compound, symmetry, case, theory, remark, result
Sr2Pt3GaSi4, P-4m2, "neutral Ga_Si defect (site 3 of 3), 30-atom cell, μi = μi(pure element)", PBEsol, -, formation energy 0.08 eV
LiH2N, C2/c, "2D sheet, thickness of 3 layers", rVV10, -, hole mass (harmonic mean over directions) 0.915 m_e
PdNi2Al3, P4/mmm, "(110) facet, t_film = 10.3 Å", HSE03, doubtful: it includes the strain energy of another functional's geometry, surface energy 1.57 J/m²
In7PAs4Sb2, R3m, "neutral In vacancy (site 7 of 7), 42-atom cell, from the pure elements", BEEF-vdW, doubtful: it includes the strain energy of another functional's geometry, formation energy 3.53 eV
La8As3P3N, R-3m, "O_P defect, sublattice concentration 1/6", HSE06, -, density of states within about 0.4 eV of the Fermi level 0.478 states/eV per atom
1T-SnSe2, P-3m1, "Pd substituting for Sn, 1 in 9", PET-OMat-S (machine-learned potential), doubtful: it includes the strain energy of another functional's geometry, substitution energy 0.14 eV
FrAgF5, C2/m, "(100) surface, 13.3 Å film", r²SCAN+rVV10+SOC, doubtful: it includes the strain energy of another functional's geometry, surface energy 0.20 J/m²
Ge4Si11C, Pm, "neutral V_Si defect (site 3 of 11), 32-atom host supercell", r²SCAN, -, density of states within about 0.4 eV of the Fermi level 0.086 states/eV per atom